Calculated properties

Within DFT (PBEsol), a neutral silicon monovacancy (site 3 of 6) in CGe6Si6Sn (space group P1) (28-atom simulation cell, with respect to the elemental phases) (remark: doubtful: it relaxed to a cell whose proportions differ from the given one's by over 8%) is found to have an energy of formation of 1.45 eV.

A neutral hydrogen interstitial in rubidium scandium indium chloride (Rb2ScInCl6) (space group R-3) (supercell of 30 atoms) was studied in AM05, where its total spin moment ms of the cell equals 1 μ_B and its highest spin moment of any atom equals 0.348 μ_B.

The (10-10) surface of intermetallic Ti2TaZn6 (space group P6/mmm) (6.3 Å thick film) was studied in hybrid DFT (HSE06) (remark: doubtful: it includes the strain energy of another functional's geometry), where its surface formation energy equals 1.68 J/m2.

Within DFT (r2SCAN), a neutral aluminum monovacancy (site 3 of 4) in scandium indium aluminum nitride (ScInAl2N4) (space group P3m1) (48-atom simulation cell, with respect to the elemental phases) is found to have an energy of formation of 8.96 eV.

intermetallic WNi5PtCu5 (space group Cm) was studied in DFT (r2SCAN), where its V/N equals 11.7 Å3/atom.

Within rev-vdW-DF2, germanium substituting for aluminum (next to 1 As and 3 Sb) in Al3AsInSb3 (space group Amm2) (1/12 substitution) (remark: doubtful: it includes the strain energy of another functional's geometry) is found to have a substitution energy of 1.21 eV.

Within HSEsol, intermetallic MgScPd6 (space group P4/mmm) is found to have a DOS within ~0.4 eV of EF of 0.595 states/eV per atom.

GaInS2Se (space group Cm) was studied in DFT (PBEsol) (remark: without LO-TO splitting), where its highest-frequency Γ mode without LO–TO splitting equals 321 cm⁻¹.